Simulation summary

O vacancy near the amorphous Al2O3/amorphous InGaZnO4 interface, 5.1 Å into the amorphous Al2O3 from interface 2, at a site bonded to 3 Al | TASK (remark: one site in one model; includes a wider rearrangement of the stack; not converged with the cell's size; a lower structure may be missing; the same calculation in HSE06 missed its lab check) | defect effective U parameter centered on charge state +1: -2.04 eV